formula, case, theory, remark, segregation energy from a substitutional site in bulk Al3Sc (negative if bound) [eV]
ruthenium substituting for aluminum at the Σ3 (112)[1-10] symmetric tilt grain boundary in L1_2 Al₃Sc, "solute swapped for an Al atom 0.3 Å from the plane of the boundary, one per 1.64 nm² of boundary area", DFT-r2SCAN, not checked against measurements, 0.12